Computed values

orthorhombic TaCoNi₂ (Amm2, No. 38) by TM => calculated bandgap energy 0.00 eV
orthorhombic Hf₂Zr₂CrN₅ (Immm, No. 71), ↑↓↑↓ spin stacking of (001) planes by HISS => calculated bandgap energy 0.00 eV
trigonal GaB₅P₆ (P3m1, No. 156), (10-10) plane strained biaxially by +3%, remaining dimensions unchanged by HSE06 hybrid DFT => calculated bandgap energy 0.00 eV
tetragonal ZrAgSn (I4/mmm, No. 139) by DFT (PBEsol) => calculated bandgap energy 0.00 eV